First-principles data

DFT (r2SCAN) gives the (001) surface of orthorhombic VFe4 [Fmmm, orthorhombic] a surface energy of 2.49 J/m².
DFT (r2SCAN) gives tetragonal CrGeO4 [I41md, tetragonal] a density of 5.58 g/cc, an E_hull (compound itself excluded from the hull) of 26 meV per atom and a cohesive energy per atom of 5.10 eV atom⁻¹.
hybrid DFT (HSE06) gives triclinic Y6Bi17NbO36 [P1, triclinic] a calculated smallest valence-to-conduction band separation at the same k-point of 1.68 eV.
DFT (r2SCAN) gives the (102) surface of Ho5Tl3 [I4/mcm] a surface energy of 1.09 J/m².
DFT (r2SCAN) predicts that MnCoAs [Pnma] has a surface energy of the most stable facet and termination of 0.84 J/m² and a work function ϕ of the energetically favoured termination of the easiest-to-form crystal face of 5.10 eV.
DFT (LDA) predicts that the (20-1) surface of monoclinic Bi3TeS6 [P21/m, monoclinic] has a surface energy of 0.28 J/m².
DFT (r2SCAN) gives monoclinic Ga3AlN4 [Pm, monoclinic] a hydrogenic donor binding energy of 37.9 meV, an effective Bohr radius of a hydrogenic donor of 20.2 Å and a static relative permittivity εr screening a point charge of 9.4.
r2SCAN+rVV10 gives orthorhombic Y2MgTe4 [Imma, orthorhombic] a magnetic moment of 0.00 Bohr magnetons per atom.
DFT (r2SCAN) predicts that triclinic PdSc7W12O48 [P1, triclinic] has a volume of 18.2 Å3/atom.
DFT (r2SCAN) predicts that monoclinic Ga2Ge2O7 [C2/c, monoclinic] has a density of 4.98 g/cc, an E_hull (compound itself excluded from the hull) of 36 meV per atom and a cohesive energy per atom of 4.93 eV atom⁻¹.
DFT (r2SCAN) gives Ba4Ag [P4/nbm] a volume of 54.1 Å3/atom.
r2SCAN+rVV10 gives NbTeSe [P21/m] a Wulff-averaged surface energy of 0.362 J/m², a relative area of the most exposed facet family in the Wulff construction of 43 %, a Wulff shape flatness of 2.49, an elongation of the Wulff polyhedron of 1, a Wadell sphericity of the Wulff polyhedron of 0.81 and a 5 nm particle formation energy of -0.649 eV atom⁻¹.
hybrid DFT (HSE06) gives LiPbInO4 [Imma] a calculated energy band gap of 2.63 eV.
a hydrogen-like model (on r2SCAN's band mass) gives an Ag-for-Zn substitution in monoclinic Cu2ZnSiTe2Se2 [C2, monoclinic] (remark: a hydrogen-like estimate) an acceptor ionization energy ΔEA from the valence band edge of 0.05 eV and a depth of the deepest CTL from the closest band edge of 0.05 eV.
DFT (r2SCAN) gives orthorhombic Nb7B4C4 [Immm, orthorhombic] a density of 7.51 g/cc, an E_hull (compound itself excluded from the hull) of -6 meV per atom, a cohesive energy per atom of 7.44 eV atom⁻¹ and a Fermi-level density of states of 0.19 per eV per atom.
DFT (r2SCAN) gives hexagonal Sc3S4 [P63/m, hexagonal] (remark: the magnetic order is undecided) a magnetic moment of 0.04 Bohr magnetons per atom.
DFT (r2SCAN) gives the (331) surface of cubic PdCdSb [F-43m, cubic] a surface energy of 0.79 J/m².
DFT (r2SCAN) predicts that the (105) surface of orthorhombic ScTi2N2 [Immm, orthorhombic] has a work function of 2.95 eV.
DFT (r2SCAN) predicts that rhombohedral KLaS2 [R-3m, rhombohedral] (gap: HSE06, wavelength: 589, thickness: 500) has a calculated Kane energy at the minimum direct band gap of 1.46 eV.
RPBE gives the (112) surface of tetragonal ScNiGa5 [P4/mmm, tetragonal] (remark: relaxed again to a volume 8% larger than its try's) an Ead of H using RPBE of -0.09 eV, an OH adsorption energy (RPBE) of -0.39 eV and a DFT-RPBE adsorption energy of atomic hydrogen minus that of OH of 0.30 eV.
DFT (r2SCAN) gives Tb4CBi2 [I4/mmm] an elongation of the Wulff polyhedron of 1, a Wulff shape flatness of 1.682, a relative area of the most exposed facet family in the Wulff construction of 46 %, a Wulff-averaged surface energy of 0.69 J/m², a 5 nm particle formation energy of -0.657 eV atom⁻¹ and a Wadell sphericity of the Wulff polyhedron of 0.84.
DFT (r2SCAN) gives the (0001) surface of hexagonal Nb3AlC2 [P63/mmc, hexagonal] a surface energy of 2.44 J/m².
r2SCAN+D4 gives Ge8TeSe7 [P-1] a modulus of elasticity in shear of 18 GPa and an E-modulus of 43 GPa.
DFT (r2SCAN) predicts that MgHf3 [Pm-3m] has a modulus of elasticity in shear of 53 GPa and an E-modulus of 133 GPa.
hybrid DFT (HSE06) predicts that rhombohedral V3MoO6 [R3, rhombohedral] has a ΔHf of -2.48 eV atom⁻¹.
DFT (r2SCAN) predicts that trigonal Li3Ni2Al4 [P-3m1, trigonal] has an incompressibility of 91 GPa.
DFT (r2SCAN) predicts that tetragonal Li7O2Cl3 [I4/mmm, tetragonal] has a magnetic moment of 0.00 Bohr magnetons per atom.
r2SCAN+D4 predicts that Zr2PSe2 [P63mc] has a magnetic moment of 0.00 Bohr magnetons per atom.
DFT (r2SCAN) gives the (111) surface of cubic LiCu7 [Fm-3m, cubic] an adsorption energy of the undissociated H2O molecule with the r²SCAN meta-GGA of -0.68 eV.
DFT (r2SCAN) predicts that monoclinic FeNi5 [C2/m, monoclinic] has a modulus of elasticity in shear of 99 GPa and an E-modulus of 257 GPa.
DFT (r2SCAN) predicts that the (031) surface of orthorhombic TaSn [Immm, orthorhombic] has a surface energy of 0.77 J/m².
r2SCAN+rVV10 gives the (100) surface of CuGaGeTe4 [I-4] a VBM depth below vacuum of 4.71 eV.